DFT results

Calculations on a Si atom (bonded to 3 O at 1.63 to 1.64 Å and 1 Si at 2.38 Å; 1.4 Å from the defect's centre; 5.4 Å into the amorphous SiO2 from the interface) at an O vacancy (charge 0; 4.7 Å into the amorphous SiO2 from the interface) in a stack of SiO2 on (110)-oriented Si with HSE06 (remark: one small model of the interface) yield an IAO atomic charge of silicon in the electronic ground state of 1.37 e.